{"compound": "Co2VB4", "space_group": "#131", "method": "r2SCAN", "V/N [Å^3/atom]": 7.7}
{"compound": "TlLuHgSe3", "space_group": "Cmcm", "method": "r2SCAN+rVV10", "V/N [Å^3/atom]": 26.9}
{"compound": "Ac3TlK2Se6", "space_group": "#141", "method": "r2SCAN+rVV10", "V/N [Å^3/atom]": 33.0}
{"compound": "LuHfSbO6", "space_group": "P-31c", "method": "r2SCANh", "V/N [Å^3/atom]": 12.8}